Calculated properties

formula, symmetry, case, functional, remark, result, expt.
orthorhombic Mn2NiHgAl4, Pmmm, -, DFT (PBE), -, theoretical density 6.900 g cm⁻³; ⟨dNN⟩ 2.617 Å; cell parameter a 2.861 Å; length of lattice vector b 5.652 Å; lattice constant c 7.099 Å; mean Hg-site bond distance (CN = 12) 2.827 Å, -
RuTiCN, P3m1, -, DFT (r2SCAN), -, theoretical density 7.250 g cm⁻³; ⟨dNN⟩ 2.049 Å; cell parameter a 2.910 Å; lattice constant c 10.93 Å; mean Ti-site bond distance (CN = 6) 2.145 Å, -
rhombohedral ordered Sc0.8Al0.2N, R-3m, -, DFT (r2SCAN), -, theoretical density 4.248 g cm⁻³; ⟨dNN⟩ 2.202 Å; cell parameter a 3.132 Å; lattice constant c 38.23 Å; mean Al-site bond distance (CN = 6) 2.128 Å, -
rhombohedral PbCdSeTe, R3m, -, DFT (PBE), -, theoretical density 7.468 g cm⁻³; ⟨dNN⟩ 3.007 Å; cell parameter a 4.363 Å; lattice constant c 21.29 Å; mean Cd-site bond distance (CN = 6) 2.993 Å, -
monoclinic Li5TaO5, C2/m, -, DFT (PBEsol), -, theoretical density 4.627 g cm⁻³; ⟨dNN⟩ 1.955 Å; cell parameter a 9.685 Å; length of lattice vector b 3.997 Å; lattice constant c 5.786 Å; β angle of the conventional unit cell 108.6 deg, -
cubic ordered K0.5Rb0.5Au, Fm-3m, -1.6% biaxial strain in the (001) plane, DFT (PBE), -, theoretical density 6.317 g cm⁻³; ⟨dNN⟩ 3.538 Å; minimum distance from K to its nearest neighbors 3.538 Å; longest K–X distance (X = first-shell neighbor) 3.538 Å; ε⊥ (normal to the (001) plane) 1.158 %, -
trigonal CrMoN2, P3m1, -, DFT (PBE), doubtful, theoretical density 7.980 g cm⁻³; ⟨dNN⟩ 2.086 Å; cell parameter a 2.790 Å; lattice constant c 10.86 Å; mean Cr-site bond distance (CN = 6) 2.055 Å, -
monoclinic InGa2AsBi2, Cm, -, DFT (r2SCAN), -, theoretical density 6.756 g cm⁻³; ⟨dNN⟩ 2.602 Å; cell parameter a 14.66 Å; length of lattice vector b 4.404 Å; lattice constant c 6.272 Å; β angle of the conventional unit cell 114.9 deg, -
cubic RbCuF3, -, -, DFT (PBEsol), -, theoretical density 5.120 g cm⁻³; ⟨dNN⟩ 2.197 Å; cell parameter a 4.058 Å; mean Cu-site bond distance (CN = 6) 2.029 Å, -
orthorhombic PtCoPd, Imm2, -, DFT (PBEsol), -, theoretical density 14.74 g cm⁻³; ⟨dNN⟩ 2.626 Å; cell parameter a 2.684 Å; length of lattice vector b 3.724 Å; mean Pt-site bond distance (CN = 12) 2.677 Å, -
cubic CdF2, -, -, DFT-LDA, -, theoretical density 6.653 g cm⁻³; ⟨dNN⟩ 2.302 Å; cell parameter a 5.315 Å; mean Cd-site bond distance (CN = 8) 2.302 Å, "density = 6.33 g/cm³ (298 K), a = 5.39 Å (cF12)"
rhombohedral GaIn6As5Sb2, R3m, -, DFT (PBEsol), -, theoretical density 5.582 g cm⁻³; ⟨dNN⟩ 2.640 Å; cell parameter a 4.354 Å; lattice constant c 74.84 Å; mean In-site bond distance (CN = 4) 2.681 Å, -
2H-SnS2, P-3m1, -, PBE+D3(BJ), -, theoretical density 4.494 g cm⁻³; ⟨dNN⟩ 2.582 Å; cell parameter a 3.667 Å; lattice constant c 5.800 Å; shortest interatomic distance involving Sn 2.582 Å, "density = 4.5 g/cm³ (hexagonal), a = 3.64 Å (hP3)"
half-Heusler IrMnSb, F-43m, +2.4% uniaxial strain along [001], DFT (PBEsol), -, theoretical density 11.12 g cm⁻³; ⟨dNN⟩ 2.616 Å; minimum distance from Sb to its nearest neighbors 2.616 Å; longest Sb–X distance (X = first-shell neighbor) 2.616 Å; average transverse strain -0.914 %, -
rhombohedral PbGeSi4N8, R3m, -, DFT (PBE), -, theoretical density 6.029 g cm⁻³; ⟨dNN⟩ 1.894 Å; cell parameter a 5.744 Å; lattice constant c 14.58 Å; mean Pb-site bond distance (CN = 6) 2.163 Å, -
Sc2O2Te, I4/mmm, -, DFT (PBEsol), -, theoretical density 5.228 g cm⁻³; ⟨dNN⟩ 2.319 Å; cell parameter a 3.689 Å; lattice constant c 11.65 Å; mean Sc-site bond distance (CN = 4) 2.086 Å, -
trigonal WNbS2Te2, P3m1, -, PBE+D3(BJ), -, theoretical density 7.777 g cm⁻³; ⟨dNN⟩ 2.548 Å; cell parameter a 3.393 Å; lattice constant c 12.77 Å; mean Nb-site bond distance (CN = 3) 2.452 Å, -
ScAl3N4, Pm, -, DFT (PBE), -, theoretical density 3.268 g cm⁻³; ⟨dNN⟩ 1.917 Å; cell parameter a 5.083 Å; length of lattice vector b 3.222 Å; lattice constant c 5.643 Å; β angle of the conventional unit cell 90.31 deg, -
GaAlN2, Pmc21, -, DFT-LDA, -, theoretical density 4.846 g cm⁻³; ⟨dNN⟩ 1.897 Å; cell parameter a 3.124 Å; length of lattice vector b 10.82 Å; lattice constant c 5.056 Å, -
orthorhombic KLaTi2O6, Pmm2, -, DFT (PBEsol), -, theoretical density 5.208 g cm⁻³; ⟨dNN⟩ 2.086 Å; cell parameter a 3.886 Å; length of lattice vector b 7.804 Å; lattice constant c 3.887 Å; mean La-site bond distance (CN = 8) 2.638 Å, -
CuScSn2O6, Pmm2, -, DFT (PBEsol), -, theoretical density 6.018 g cm⁻³; ⟨dNN⟩ 2.038 Å; cell parameter a 3.216 Å; length of lattice vector b 7.632 Å; lattice constant c 4.969 Å; mean Sc-site bond distance (CN = 8) 2.286 Å, -
rhombohedral TlNaF2, R-3m, -, DFT (PBEsol), -, theoretical density 6.790 g cm⁻³; ⟨dNN⟩ 2.456 Å; cell parameter a 3.488 Å; lattice constant c 18.48 Å; mean Tl-site bond distance (CN = 6) 2.726 Å, -
Cs2CuScI6, Fm-3m, -, DFT (PBE), -, theoretical density 4.730 g cm⁻³; ⟨dNN⟩ 3.161 Å; cell parameter a 11.68 Å; mean Sc-site bond distance (CN = 6) 2.923 Å, -
tetragonal KEuHfNbO6, P42/mmc, -, DFT (PBEsol), -, theoretical density 7.009 g cm⁻³; ⟨dNN⟩ 2.164 Å; cell parameter a 5.717 Å; lattice constant c 8.097 Å, -
Hf3Si3As8, Imm2, -, DFT (r2SCAN), -, theoretical density 6.515 g cm⁻³; ⟨dNN⟩ 2.465 Å; cell parameter a 7.394 Å; length of lattice vector b 8.044 Å; lattice constant c 10.45 Å; mean first-shell distance at the As site 2.593 Å, -
orthorhombic NbTi2MoC4, Cmm2, -, DFT (PBE), -, theoretical density 6.314 g cm⁻³; ⟨dNN⟩ 2.186 Å; cell parameter a 5.603 Å; length of lattice vector b 5.995 Å; lattice constant c 5.208 Å; mean Ti-site bond distance (CN = 6) 2.246 Å, -
monoclinic Na2TaO3, C2/m, -, DFT (r2SCAN), -, theoretical density 6.564 g cm⁻³; ⟨dNN⟩ 2.103 Å; cell parameter a 5.503 Å; length of lattice vector b 9.119 Å; lattice constant c 5.798 Å; β angle of the conventional unit cell 107.0 deg, -
trigonal TaMoS3Se, P3m1, -, PBE+D3(BJ), -, theoretical density 6.720 g cm⁻³; ⟨dNN⟩ 2.454 Å; cell parameter a 3.258 Å; lattice constant c 12.15 Å; mean Ta-site bond distance (CN = 6) 2.457 Å, -
B32 NaTl, -, -, DFT (PBE), -, theoretical density 6.663 g cm⁻³; ⟨dNN⟩ 3.326 Å; cell parameter a 7.682 Å; mean Tl-site bond distance (CN = 8) 3.326 Å, a = 7.488 Å (NaTl type (B32))
LiCuS, P4/nmm, -, DFT (PBEsol), -, theoretical density 4.042 g cm⁻³; ⟨dNN⟩ 2.386 Å, -
YPt2, Fd-3m, -, DFT (PBEsol), -, theoretical density 14.56 g cm⁻³; ⟨dNN⟩ 2.838 Å; cell parameter a 7.590 Å; mean Y-site bond distance (CN = 16) 3.182 Å, a = 7.59 Å (C15)
Ga3P2As, Imm2, -, DFT (PBE), -, theoretical density 4.404 g cm⁻³; ⟨dNN⟩ 2.398 Å; cell parameter a 3.950 Å; length of lattice vector b 11.84 Å; lattice constant c 5.580 Å; mean Ga-site bond distance (CN = 4) 2.418 Å, -